Calculated properties

Cr4S3OBr4, sheet | rev-vdW-DF2 (remark: doubtful) | electron affinity: 5.42 eV
trigonal In2NAs(11-20) (space group P3m1), film thickness 5.8 Å | PBE+D4 | electron affinity: 4.55 eV
ordered GeBiIn0.5Ga0.5Se4, nanosheet | PBE (remark: doubtful) | electron affinity: 4.97 eV
CuAlTe2 (space group I-42d), (110) surface, 6.4 Å film | WC | electron affinity: 4.69 eV
trigonal Al2BAs3(11-20) (space group P3m1), film thickness 7.7 Å | PW91 | electron affinity: 4.19 eV
rhombohedral CdGeO3(11-20) (space group R-3c), film thickness 5.3 Å | r²SCAN | electron affinity: 4.69 eV
trigonal ordered Si0.5Ge0.5(11-20) (space group P3m1), 4.0 Å thick hydrogen-passivated film | PBEsol0 | electron affinity: 2.36 eV
GaAs(110), film thickness 4.1 Å | HSE06@PBE | electron affinity: 3.51 eV; vs lab value: electron affinity 4.07 eV (single crystal, (110) face, photoelectric threshold minus gap)
wurtzite SiC(10-10), 13.3 Å thick hydrogen-passivated film | HSE06@PBE | electron affinity: 1.93 eV
ordered GaSe0.5S0.5, nanosheet | r²SCAN (remark: doubtful) | electron affinity: 3.52 eV
BiAsSeTe2, nanosheet | LDA (remark: doubtful) | electron affinity: 4.90 eV
orthorhombic LaSO(110) (space group Cmce), film thickness 10.7 Å | r²SCAN | electron affinity: 1.60 eV